Calculated properties

crystal  space group  functional  remark  result
C$_{12}$H$_{16}$Cu$_{3}$N$_{16}$O$_{2}$  C2/m, No. 12  DFT-HSE06  -  computed smallest direct gap 2.53 eV
TlLiCsBr$_{3}$  P2$_{1}$/m, No. 11  DFT-HSE06  -  computed smallest direct gap 4.44 eV; computed band gap with SOC 4.19 eV; computed E$_{g}$^dir (with SOC) 4.21 eV
Nb$_{2}$Sm$_{4}$Na$_{2}$K$_{2}$O$_{13}$  C2/c, No. 15  DFT-HSE06  4f levels left out  computed smallest direct gap 5.53 eV
Cr$_{4}$GdRb$_{5}$O$_{16}$  P2/m, No. 10  DFT-HSE06  -  computed smallest direct gap 3.94 eV